First-principles data

Os₂ZrSc [P4/mmm], partner: MgO(001) / r²SCAN+rVV10 / W_adh with MgO(001) (DFT, r²SCAN+rVV10) 1.56 J/m²
Os₅Ti₂Zr₂Sc [P4/mmm], partner: MgO(001) / r²SCAN+rVV10 / W_adh with MgO(001) (DFT, r²SCAN+rVV10) 2.47 J/m²
Ti₂ScC₃ [I4/mmm], partner: MgO(001) / r²SCAN+rVV10 / W_adh with MgO(001) (DFT, r²SCAN+rVV10) 2.26 J/m²